Calculated properties

LaCuTeS (P21/c), holes by r²SCAN+SOC (remark: The undoped crystal's own electrons and holes change the coefficient by 10 μV/K or more up to 10¹⁸ per cm³ at 600 K and up to 10¹⁹ at 900 K, and the second set's often at heavier doping and lower temperature too. Those values hang on the gap, and on giving electrons and holes the same relaxation time. r2SCAN usually makes a gap too narrow. HSE06 gives these bands a gap of 0.87 eV) => Seebeck coefficient at 900 K and a carrier concentration of 1e+18 cm⁻³ 43 μV/K, Seebeck coefficient at 900 K and a carrier concentration of 1e+19 cm⁻³ 340 μV/K, Seebeck coefficient at 900 K and a carrier concentration of 1e+20 cm⁻³ 224 μV/K, Seebeck coefficient at 900 K and a carrier concentration of 1e+21 cm⁻³ 89 μV/K
kesterite Ag2ZnSnTe4, electrons as charge carriers by r²SCAN+SOC (remark: The undoped crystal's own electrons and holes change the coefficient by 10 μV/K or more up to 10¹⁸ per cm³ at 600 K and up to 10¹⁹ at 900 K, and the second set's often at heavier doping and lower temperature too. Those values hang on the gap, and on giving electrons and holes the same relaxation time. r2SCAN usually makes a gap too narrow. HSE06 gives these bands a gap of 0.69 eV) => Seebeck coefficient at 900 K and a carrier concentration of 1e+18 cm⁻³ -100 μV/K, Seebeck coefficient at 900 K and a carrier concentration of 1e+19 cm⁻³ -231 μV/K, Seebeck coefficient at 900 K and a carrier concentration of 1e+20 cm⁻³ -172 μV/K, Seebeck coefficient at 900 K and a carrier concentration of 1e+21 cm⁻³ -71 μV/K
tetragonal Ag2AlBO4 (I-4, #82), electrons as charge carriers by r²SCAN+SOC => Seebeck coefficient at 900 K and a carrier concentration of 1e+18 cm⁻³ -519 μV/K, Seebeck coefficient at 900 K and a carrier concentration of 1e+19 cm⁻³ -325 μV/K, Seebeck coefficient at 900 K and a carrier concentration of 1e+20 cm⁻³ -146 μV/K
monoclinic ZnGe2F6 (C2/c, #15), electrons as charge carriers by r²SCAN+SOC => Seebeck coefficient at 900 K and a carrier concentration of 1e+18 cm⁻³ -810 μV/K, Seebeck coefficient at 900 K and a carrier concentration of 1e+19 cm⁻³ -611 μV/K, Seebeck coefficient at 900 K and a carrier concentration of 1e+20 cm⁻³ -412 μV/K, Seebeck coefficient at 900 K and a carrier concentration of 1e+21 cm⁻³ -211 μV/K